PET-OMAD-S+D3(BJ) (machine-learned potential) predicts that NaLiSe2 (P-6m2) has a highest zone-centre vibration of the computed cell of 269.0 cm⁻¹ and an energy relative to the P63/mmc order of 0.908 meV/atom. MACE-MPA-0 (machine-learned potential) gives monoclinic TlGaSeTe (No. 6) a highest zone-centre vibration of the computed cell of 231.9 cm⁻¹ and an energy relative to the Fmmm order of 0.894 meV/atom. PET-OMat-S (machine-learned potential) predicts that monoclinic Fe2SSe (No. 11) has a highest zone-centre vibration of the computed cell of 437.6 cm⁻¹. PBE predicts that AgFeO2 (Cmcm) (+3% uniaxial strain along [100]) has a highest zone-centre vibration of the computed cell of 583.9 cm⁻¹, a largest spin moment on one atom of 3.644 μB and an energy relative to the unstrained cell of 4.668 meV/atom. SevenNet-0 (machine-learned potential) predicts that tetragonal Pb4S3Se (No. 139) has a highest zone-centre vibration of the computed cell of 196.0 cm⁻¹ and an energy relative to the P4/mmm order of 0.593 meV/atom. PET-OMat-S (machine-learned potential) gives MnZnS2 (Cm) (+0.5% biaxial strain in the (001) plane) a highest zone-centre vibration of the computed cell of 306.0 cm⁻¹, an energy relative to the unstrained cell of 0.384 meV/atom and a mean in-plane stress, positive in tension of 0.579 GPa. PBE gives tetragonal sulfurous anhydride (No. 92) a highest zone-centre vibration of the computed cell of 1242 cm⁻¹. SevenNet-l3i5+D3(BJ) (machine-learned potential) gives Ag2GaAlS4 (Ama2) a highest zone-centre vibration of the computed cell of 437.8 cm⁻¹ and an energy relative to the I-4 order of 90.42 meV/atom. RPBE predicts that orthorhombic CaZn3O4 (No. 25) has a highest zone-centre vibration of the computed cell of 512.1 cm⁻¹ and an energy relative to the I-42m order of 10.53 meV/atom. PET-OMat-S (machine-learned potential) predicts that rhombohedral elemental antimony has a highest zone-centre vibration of the computed cell of 149.0 cm⁻¹. PBE predicts that NaTaO3 (R3c) has a highest zone-centre vibration of the computed cell of 915.7 cm⁻¹. MACE-MPA-0 (machine-learned potential) gives NiO (R-3m) (+5.4% shear strain between [11-20] and [1-100]) a highest zone-centre vibration of the computed cell of 471.2 cm⁻¹, an energy relative to the unstrained cell of 10.16 meV/atom and a shear stress of 6.302 GPa.